DFT results

r2SCAN+SOC run on SrCa2LaRu (space group P4/mmm), neutral La vacancy, 30-atom cell finished: density of states within about 0.4 eV of the Fermi level = 0.846 states/eV per atom
HSE06 run on orthorhombic Ga₃NP₂(010) surface (space group Imm2, No. 44), 5.5 Å film finished: theoretical band gap = 1.36 eV
WC run on orthorhombic RhPt₂B(100) surface (space group Pmmn, No. 59), 8.3 Å film (remark: doubtful: the cells may differ in a second way, such as a distortion that only some of them made, so their differences needn't come from the stated change) finished: density of states within about 0.2 eV of the Fermi level = 0.813 states/eV per atom
PBEsol run on ZrTa3Nb4 (space group P4/mmm), Ti substituting for Zr, 1 in 4 finished: substitution energy = -0.19 eV
PBEsol run on tetragonal VNbO₄(100) surface (space group P4̄2₁m, No. 113), 9.4 Å film finished: net moment = 0.33 μB/atom
LDA run on monoclinic Zr₄Zn₂S(100) surface (space group C2/m, No. 12), 4.4 Å film finished: density of states within about 0.2 eV of the Fermi level = 1.229 states/eV per atom
HSE06 run on trigonal HfTi₂SiC₄ (space group P3m1, No. 156), Zr_Ti center (site 1 of 2), 1 in 8 finished: substitution energy = 0.29 eV
PBEsol+DMFT run on monoclinic CoCu₅Al₄ (space group C2/m, No. 12) finished: largest lasting moment of a d shell in the paramagnet = 0.723 μB, largest instantaneous moment of a d shell = 1.521 μB, mass enhancement of the quasiparticles = 1.655
HSE06 run on Mg3Cd3Zn2O8 (space group C2/m), neutral Cd-on-Zn antisite, 32-atom cell finished: mean outward shift of the defect site's first shell of neighbours = 0.088 Å, largest shift of a host atom = 0.111 Å
SCAN+rVV10 run on monoclinic Mg₂Cd₅S₅Se₂ (space group Cm, No. 8) finished: theoretical widest gap near the Fermi level = 1.615 eV, theoretical gap between filled and empty levels = 1.615 eV
r2SCAN+D3(BJ) run on monoclinic Nb₃ReSe₈ (space group Cm, No. 8), ultrathin sheet, 1 layer finished: energy of formation = -0.79 eV/atom
LDA run on ZrMoO4 (space group Cmmm), neutral Zr vacancy, 24-atom cell finished: density of states within about 0.4 eV of the Fermi level = 0.351 states/eV per atom, spin polarisation near the Fermi level = 12.42 %, net spin moment of the cell = 3.156 μB, largest spin moment on one atom = 0.769 μB
PBEsol+U run on orthorhombic CdNiF₄ (space group Cmmm, No. 65) finished: largest spin moment on one atom = 1.865 μB
PBEsol run on orthorhombic BaMg₂MnSe₄ (space group Cmcm, No. 63), neutral Krᵢ center, 32-atom cell, from the pure elements finished: defect formation energy = 2.68 eV
HSE06 run on orthorhombic Si₂CGe(110) surface (space group Fmm2, No. 42), 4.9 Å film finished: ionization energy = 5.14 eV
r2SCAN+D3(BJ) run on orthorhombic Ru₂AgAu₃O₁₀ (space group Pmm2, No. 25) finished: density of states within about 0.4 eV of the Fermi level = 0.159 states/eV per atom